Simulation summary

| crystal | case | functional | remark | shift of the highest occupied level from its position in the polar Pca2_1 film, using anion alignment [eV] | ΔEC relative to the polar Pca21 film (aligned at the anions) [eV] |
|---|---|---|---|---|---|
| P21/c Hf0.5Zr0.5O2 with 6.25% of the cations replaced by Ga, charge-balanced by O vacancies at 1.56% site concentration | polar-phase (001) in-plane lattice, ε∥ = -3%, this phase in its lowest-energy epitaxial orientation, single quasirandom Hf15Zr15Ga2O63 supercell | HSE06 on r2SCAN+rVV10 geometries | not checked against measurements | -0.08 | -0.08 |